DFT results

r2SCAN+U gives CrLi2Cl4 in C2/m, No. 12 a total magnetic moment per atom of 0.00 Bohr magnetons per atom.
r²SCAN predicts that CoBaGe2 in Cmcm, No. 63 has a total magnetic moment per atom of 0.00 Bohr magnetons per atom.
r²SCAN gives Pd9VSb2 in P4/mmm, No. 123 a total magnetic moment per atom of 0.00 Bohr magnetons per atom.
r2SCAN+rVV10 predicts that PaSc2K3Se6 in C2/m, No. 12 has a total magnetic moment per atom of 0.00 Bohr magnetons per atom.